Compound; Symmetry; System; Method; Remark; Result
RuO4 adsorbate on the clean (111) surface of aluminum; -; non-dissociative adsorption, θ = 0.91 nm⁻²; r²SCAN+rVV10; at best metastable, as a reacted form is lower in r2SCAN+rVV10; "surface distortion energy 0.26 eV; adsorbate deformation energy 2.98 eV; interaction energy between the deformed adsorbate and the deformed surface -8.55 eV; non-local dispersion part of the adsorption energy -0.25 eV; ΔZPE of adsorption -0.02 eV; ω_max of the adsorbate (harmonic) 982 cm-1"
InAs:N (F-43m, N_N = 5.6×10²⁰ cm⁻³, 3.12% of As sites); -; periodically arranged neutral impurities, cell dimensions from r2SCAN+rVV10 for the undoped crystal, no spin-orbit interaction; TASK on r²SCAN geometries; the same calculation in HSE06 missed its lab check; calculated doping-induced band gap change between the host-like band edges -0.320 eV
α-CaF2; -; sodium–vacancy pair moving on the calcium sublattice, path: the lowest for long-range travel, charge -3; r2SCAN meta-GGA; "the pair may not be bound; not checked against measurements"; "migration energy barrier 2.01 eV; migration volume (positive if pressure raises the barrier) 10.1 Å^3; lowest slope of migration energy vs. tensile biaxial strain in the (001) plane among hop orientations -161 meV/%; rate of change of the diffusion barrier with equibiaxial tensile strain in the (001) plane, highest value over orientations 3 meV/%; lower limit over orientations of the slope of hopping barrier versus tensile strain, uniaxial loading along [110] -57 meV/%; upper limit over orientations of the slope of hopping barrier versus tensile strain, uniaxial loading along [110] 59 meV/%"
OH adsorbed on bare Nb(110); -; coverage 0.81 per nm², intact; rev-vdW-DF2; -; shortest O-Nb bond length between adsorbate and surface 2.21 Å
HfSiO4; I41/amd; interstitial He, in the lowest form on its migration path; GGA-PBEsol; not checked against measurements; "P_min (q = 0), lowest principal value of the elastic dipole tensor Pij (P > 0 for expansion) 0.5 eV; second-largest principal component of the elastic dipole tensor for charge state 0 (positive if the defect expands the lattice) 1.8 eV; elastic dipole tensor, max. principal value (q = 0, > 0 for expansion) 6.0 eV"
otherwise hydrogen-covered silicon (111) face; -; band of the antisymmetric Ge-H stretch of GeH3 bonded to Si (4 modes per cell) at the reacting site after the step Ge2H6(g) → GeH3* + GeH3* (at two neighbouring top atoms (bare Si and bare Si)), cell covering 1.2 square nanometres; rev-vdW-DF2; the product may have lower forms; intensity-weighted centroid of the harmonic frequencies 2066 cm-1
S at the Σ5 (310)[001] symmetric tilt grain boundary in fcc Au; -; one solute atom per 0.54 nm²; GGA-PBEsol; the same calculation in r2SCAN missed its lab check; energy change on moving the solute from a substitutional site in bulk Au to the most stable segregation site -0.96 eV
MgO; Fm-3m; Li on Mg's site, charge 0, spin 1/2, about C4v symmetry, nucleus: O with 6 Mg at 2.08 to 2.14 Å, 2.94 Å from the atom with the most spin, mean of 4 alike; r²SCAN on HSE06 geometries; "HSE06, which gave the structure, may spread the hole too far; in a test radical the isotropic part was over 25% off the all-electron value"; "isotropic part of the ¹⁷O hyperfine tensor -3.91 MHz; electron–nuclear dipolar coupling constant T for ¹⁷O (A∥ = A_iso + 2T) -6.26 MHz"
α-Al2O3; #167; Pt_Al defect, charge -2, spin 1/2, about C1 symmetry, nucleus: O with 3 Al at 1.79 to 1.88 Å and 1 Pt at 2.12 Å, 2.12 Å from the atom with the most spin; r²SCAN on HSE06 geometries; this charge is never the stable one; "oxygen-17 quadrupole coupling constant (QCC) 1.60 MHz; integrated spin magnetization in the atom's Voronoi volume 0.094 electrons"
amorphous Al2O3 between Pt(111) electrodes; -; "O atom (bonded to 2 Al at 1.74 to 1.75 Å and 1 Pt at 2.07 Å; 1.9 Å into the amorphous Al2O3 from the electrode's outer plane) in a stack"; r²SCAN ΔSCF; "atoms' shifts narrowly missed their lab check; one small model of the interface; the oxide's binding energies are probably too high"; Fermi-level-referenced O 1s binding energy (calibrated with one measured line) 529.59 eV
hydroxylated (101) face of α-cristobalite SiO2 with 4.9 OH nm⁻² present as single silanols; -; "band of the O-H stretch of weakly hydrogen-bonded OH bonded to Si (the higher in wavenumber of 2 such; 2 modes per cell) at the reacting site before the step O-HfCl3* + O → O-HfOCl2* + Cl (earlier: HfCl4 binds at O-H and loses Cl as HCl), cell covering 1.6 square nanometres"; r²SCAN+rVV10; not checked against measurements; per-cell infrared absorption intensity for light polarized normal to the surface 80 km/mol
H2O* → OH* + H* on Mo(321) precovered with 7.2 Br/nm²; -; 1.11 nm² of surface per periodic cell; optB88-vdW//rev-vdW-DF2; "the same calculation in rev-vdW-DF2 missed its lab check on clean surfaces' barriers; any barrier to entering the layer is left out"; transition-state energy referenced to the vapor-phase reactant -0.15 eV